Computed values

Task: estimate the DD-PBE0 result for F on O's site in amorphous InGaZnO4 (cooled at 3 K/ps) (at an O site originally bonded to Ga at 1.87 Å, Zn at 2.06 Å, In at 2.12 Å) (remark: a learned potential made the glass; not checked against measurements; one site in one model; includes a lasting rearrangement of the glass).
Answer: reaction energy of filling the O vacancy (negative if favourable) (from ½F2, charge 0 when empty and +1 when filled, Fermi level at the conduction band minimum) -4.22 eV and reaction energy of filling the O vacancy (negative if favourable) (from ½F2, charge +2 when empty and +1 when filled, Fermi level at the conduction band minimum) -5.18 eV